Computed values

formula & symmetry & system & functional & remark & result \\
\hline
Rb$_3$KNa$_2$Bi$_2$ & P3m1 & $\mathrm{Sn_{Bi}}$ (site 1 of 2), 1 of 8 replaced & r2SCAN meta-GGA & - & net spin moment of the cell 1.03 μB; largest spin moment on one atom 0.401 μB \\
Zn3GeSb4 & I-42m & neutral Zn interstitial, 32-atom cell & DFT-LDA & - & density of states within about 0.4 eV of the Fermi level 0.383 states/eV per atom \\
(010)-oriented V$_5$Ni surface & Cmmm & 18.1 Å slab & DFT (PBEsol) & - & work function 4.8 eV \\
(10$\bar{1}$0)-oriented Pt$_2$Ag surface & P$\bar{3}$m1 & 11.9 Å slab & optB88-vdW & doubtful: it includes the strain energy of another functional's geometry & surface energy 1.7 J/m² \\
CdHgZn$_2$Te$_4$ & Cm & - & DFT (PBEsol) & - & volume 31 Å³ per atom \\
ordered IrIn$_{0.2}$Al$_{0.8}$ & P4/mmm & $\mathrm{Tl_{In}}$, 1 of 4 replaced & r2SCAN meta-GGA & - & substitution energy 1.5 eV \\
Mg$_3$HfTiMnN$_6$ & C2 & - & WC & - & hole mass (harmonic mean over directions) 0.512 m_e; largest spin moment on one atom 2.756 μB \\
Sc$_3$Zn$_2$Ga & P$\bar{3}$m1 & $\mathrm{Zn_{Ga}}^{0}$, 36 atoms/cell & r2SCAN meta-GGA & - & mean outward shift of the defect site's first shell of neighbours -0.006 Å; largest shift of a host atom 0.029 Å \\
ZrNi$_2$Al$_5$ & I4/mmm & $\mathrm{Ti_{Zr}}$, 1 of 5 replaced & optB86b-vdW & doubtful: it includes the strain energy of another functional's geometry & substitution energy 0.5 eV \\
Pb2HgS3 & C2/m & (100) surface, 18.0 Å film & HSE06 hybrid DFT & - & mean distance to the nearest neighbour 2.600 Å; distance between the film's outermost nuclei 16.05 Å; shortest distance between two atoms 2.438 Å \\
TiCoNi$_2$Si$_2$ & P2$_1$/m & $\mathrm{Ti_{Si}}^{0}$ (7-fold site), 24 atoms/cell & DFT-LDA & - & density of states within about 0.4 eV of the Fermi level 0.659 states/eV per atom \\
W$_3$Mo$_2$S$_5$Se$_5$ & Cm & - & HSE06+D3(BJ) & doubtful: it includes the strain energy of another functional's geometry & formation energy -0.8 eV per atom \\
(11$\bar{2}$0)-oriented Ru$_2$IrCo surface & P$\bar{6}$m2 & 4.0 Å slab & HSEsol & doubtful: it includes the strain energy of another functional's geometry & surface energy 3.0 J/m² \\
Y$_3$GaO & Pm$\bar{3}$m & $\mathrm{Ga_{Y}}^{0}$, 40 atoms/cell & DFT (PBEsol) & - & density of states within about 0.4 eV of the Fermi level 0.545 states/eV per atom \\
Rb$_2$PdN$_2$O$_4$Cl$_2$ & Cmce & - & HISS & - & computed band gap 4.4 eV \\
(10$\bar{1}$0)-oriented B8 BaO surface & - & 16.2 Å slab & r2SCAN meta-GGA & - & surface energy 0.7 J/m² \\